LiLaSTe [R-3m], +1.5% biaxial strain in the (10-10) plane, other dimensions held | HSE06 | mean nearest-neighbour distance: 2.850 Å | min. Te–1NN distance: 2.865 Å | longest center-to-vertex distance in the Te coordination polyhedron: 2.879 Å
CsK2Cl3 [P-3m1], on the lattice of CsK2Br3 | HSE06 | mean nearest-neighbour distance: 3.415 Å | average distance from the Cl site to its 6 nearest neighbors: 3.450 Å
GaAlY6Se4 [C2/m], +1.5% biaxial strain in the (001) plane, other dimensions held | r²SCAN | mean nearest-neighbour distance: 2.930 Å | min. Al–1NN distance: 2.955 Å | longest center-to-vertex distance in the Al coordination polyhedron: 2.992 Å
Li7Sb [P-6m2], on the lattice of Mg7Sb | r²SCAN | mean nearest-neighbour distance: 3.079 Å | average distance from the Li site to its 12 nearest neighbors: 3.177 Å
Zn3AsCl2I [Pm], on the lattice of Zn3PCl2I | r²SCAN | mean nearest-neighbour distance: 2.385 Å | average distance from the As site to its 4 nearest neighbors: 2.341 Å
Ga2SiS [I-42d], +2% uniaxial strain along [100], other dimensions held | r²SCAN | mean nearest-neighbour distance: 2.405 Å | min. S–1NN distance: 2.458 Å | longest center-to-vertex distance in the S coordination polyhedron: 2.468 Å
cesium hexafluoroosmate(V) (CsOsF6) [R-3m], on the lattice of FrOsF6 | HSE06 | mean nearest-neighbour distance: 2.055 Å
ZnNi2In [Pmm2], on the lattice of ZnPt2In | PBEsol | mean nearest-neighbour distance: 2.651 Å | average distance from the Ni site to its 12 nearest neighbors: 2.812 Å
D019 SnNi3, +1.6% biaxial strain in the (10-10) plane, other dimensions held | r²SCAN | mean nearest-neighbour distance: 2.548 Å | min. Sn–1NN distance: 2.633 Å | longest center-to-vertex distance in the Sn coordination polyhedron: 2.668 Å
Al4Ga2N3As3 [Cm], +1.6% uniaxial strain along [100], other dimensions held | PBEsol | mean nearest-neighbour distance: 2.089 Å | min. N–1NN distance: 1.882 Å | longest center-to-vertex distance in the N coordination polyhedron: 2.093 Å
sodium bismuth fluoride (NaBiF4) [I4_1/amd], on the lattice of AgBiF4 | r²SCAN | mean nearest-neighbour distance: 2.414 Å | average distance from the Na site to its 8 nearest neighbors: 2.513 Å
K4SeSO6 [P3m1], -3% biaxial strain in the (0001) plane, other dimensions held | r²SCAN | mean nearest-neighbour distance: 2.000 Å | min. O–1NN distance: 1.526 Å | longest center-to-vertex distance in the O coordination polyhedron: 1.684 Å
NbVW [P-3m1], +3.6% shear strain between [0001] and [1-100] | r²SCAN | mean nearest-neighbour distance: 2.681 Å | min. Nb–1NN distance: 2.665 Å | longest center-to-vertex distance in the Nb coordination polyhedron: 3.216 Å
Ti2TaHfN4 [I4/mmm], on the lattice of HfZrTi2N4 | PBEsol | mean nearest-neighbour distance: 2.186 Å | average distance from the Ta site to its 6 nearest neighbors: 2.191 Å
Al2CdZn2 [I4/mmm], on the lattice of Zn2InAl2 | r²SCAN | mean nearest-neighbour distance: 2.615 Å | average distance from the Cd site to its 8 nearest neighbors: 3.060 Å
NiMoNbTa [F-43m], on the lattice of TaNbMoRh | r²SCAN | mean nearest-neighbour distance: 2.764 Å | average distance from the Ni site to its 8 nearest neighbors: 2.764 Å